compound, space group, system, theory, remark, total magnetic moment per atom [Bohr magnetons per atom]
FeSb, "Cmcm, No. 63", -2.4% biaxial (001) strain at constant perpendicular cell length, DFT (LDA), -, 0.0
MnFeNi6, "Cmmm, No. 65", -, DFT-PBE, -, 1.2
CuV3O7, "R-3, No. 148", -, PBE+U, -, 0.2
Mg3Ni2O6, "R-3c, No. 167", -, PBE+U, -, 0.2
2H-BaMnO3, "P6_3/mmc, No. 194", +2% isotropic strain within the (10-10) plane, PBEsol+U, not the ground state, 0.6
YMnAl, "P4/nmm, No. 129", lattice fixed to that of YMnSi, PW91, -, 0.7
MoCo, "P4/mmm, No. 123", -, RPBE, -, 0.7
Co3AuSi6, "R-3m, No. 166", -, DFT-PBE, -, 0.0